Computed values

## CdF2(111), top Cd atom (originally bonded to 7 F) carrying 2 OCH3 (the surface has 2 F fewer), 1.50 nm² cell
r2SCAN+rVV10 results
remark: a state may be metastable
Bader charge of the Cd atom: 1.47 e
Q_Bader(ligands, total): -1.27 e
outward displacement of the Cd atom: 0.02 angstrom
d_min(Cd–surface): 2.33 angstrom
CN of Cd to the surface (remaining bonds, excluding ligands): 5